According to r2SCAN+rVV10, SrCa$_3$Ni (P$\bar{1}$) (remark: the magnetic order is undecided) has a net magnetization of 0.04 Bohr magnetons per atom. At the DFT-r2SCAN level, NiTi$_4$V$_7$O$_{28}$ (R3) (remark: the magnetic order is undecided) shows a net magnetization of 0.12 Bohr magnetons per atom. At the r2SCAN+U level, Sr$_{12}$ZnCo$_5$Si$_{12}$O$_{42}$ (P1) (remark: the magnetic order is undecided) shows a net magnetization of 0.04 Bohr magnetons per atom. According to DFT-r2SCAN, MgAg6Al (P4/mmm) has a net magnetization of 0.00 Bohr magnetons per atom. According to DFT-r2SCAN, Ba$_7$SrTa$_{32}$O$_{88}$ (P312) has a net magnetization of 0.00 Bohr magnetons per atom. According to r2SCAN+rVV10, InGaTe (P21/m) has a net magnetization of 0.00 Bohr magnetons per atom. At the DFT-r2SCAN level, Zr2TcTl (P4/mmm) shows a net magnetization of 0.00 Bohr magnetons per atom. According to r2SCAN+rVV10, CIF$_3$ (Cmce) has a net magnetization of 0.00 Bohr magnetons per atom. According to r2SCAN+rVV10, MgZn$_3$Ga$_2$ (Immm) has a net magnetization of 0.00 Bohr magnetons per atom. According to DFT-HSE06, Lu$_2$O$_2$S (P$\bar{3}$m1) has a net magnetization of 0.00 Bohr magnetons per atom. At the r2SCAN+rVV10 level, GeVTe6 (C2/m) shows a net magnetization of 0.00 Bohr magnetons per atom. At the r2SCAN+rVV10 level, ZrRhCu2 (I4/mmm) shows a net magnetization of 0.00 Bohr magnetons per atom. According to DFT-r2SCAN, ZrCo$_2$Si$_2$ (I4/mmm) has a net magnetization of 0.00 Bohr magnetons per atom. According to DFT-r2SCAN, Ce$_5$Zr$_3$O$_{16}$ (C222) has a net magnetization of 0.00 Bohr magnetons per atom. According to HSE06+D3, Sb$_3$AsSe$_6$ (P2$_1$/m) has a net magnetization of 0.00 Bohr magnetons per atom. At the DFT-r2SCAN level, Ca$_2$Pd$_6$Sb (C2/m) shows a net magnetization of 0.00 Bohr magnetons per atom. At the DFT-r2SCAN level, MnFeGa (Pnma) shows a net magnetization of 1.92 Bohr magnetons per atom. At the DFT-r2SCAN level, YMg$_4$Pd (Pmma) shows a net magnetization of 0.00 Bohr magnetons per atom. According to DFT-r2SCAN, KPO$_2$NH (R$\bar{3}$) has a net magnetization of 0.00 Bohr magnetons per atom. At the DFT-r2SCAN level, AuGeTe (Pmn2$_1$) shows a net magnetization of 0.00 Bohr magnetons per atom. At the DFT-r2SCAN level, Sm$_3$ScO$_6$ (R$\bar{3}$) (remark: 4f moments left out) shows a net magnetization of 0.00 Bohr magnetons per atom. According to DFT-r2SCAN, LiMg3Pt4 (P4/mmm) has a net magnetization of 0.00 Bohr magnetons per atom. According to DFT-PBEsol, Pt2Mo-type MoNi$_2$ (Immm) has a net magnetization of 0.00 Bohr magnetons per atom. According to r2SCAN+rVV10, Hf2CoIn (Fm-3m) has a net magnetization of 0.00 Bohr magnetons per atom. At the r2SCAN+rVV10 level, SrAlGeH (P3m1) shows a net magnetization of 0.00 Bohr magnetons per atom. According to DFT-r2SCAN, Sc$_8$As$_3$Se$_4$ (C2/m) has a net magnetization of 0.00 Bohr magnetons per atom. According to r2SCAN+rVV10, LuAgSe$_2$ (P2$_1$2$_1$2$_1$) has a net magnetization of 0.00 Bohr magnetons per atom. At the DFT-r2SCAN level, Ca2Pb3O8 (C2/m) shows a net magnetization of 0.00 Bohr magnetons per atom. According to r2SCANh, Ga4As3P (P-43m) has a net magnetization of 0.00 Bohr magnetons per atom. According to r2SCANh, Zn$_4$Ti$_5$GeO$_{16}$ (Cm) has a net magnetization of 0.00 Bohr magnetons per atom. According to DFT-r2SCAN, ZrTi$_3$N$_4$ (Cmmm) has a net magnetization of 0.00 Bohr magnetons per atom. According to r2SCAN+rVV10, KInSb$_4$ (Pnma) has a net magnetization of 0.00 Bohr magnetons per atom.